[MACE-MPA-0 (machine-learned potential)] LiSrNb2O6 [No. 65]: enthalpy of formation = -2.7 eV per atom
[r2SCAN+rVV10] AsSbSeTe2 [R3m]: enthalpy of formation = -0.1 eV per atom